HSE06 gives an O vacancy near the interface of m-ZrO2(001) on a-SiO2 (at a depth of 0.5 Å inside the monoclinic ZrO2, measured from interface 2, bonded to 1 Si and 2 Zr) (remark: one site in one model; shallow levels aren't counted; a nearby site is lower; a lower state of another sort isn't counted) a q_stable at E_F = E_VBM of monoclinic ZrO2 of 2 e and a stable charge with the Fermi level at the CBM of monoclinic ZrO2 of 0.00 e.